Q: What does PBEsol give for the (101̄0) CuCo₂Ti₃ surface [P3̄m1] (slab thickness = 14.5 Å)?
A: The net magnetization is 0.0 μ_B/atom.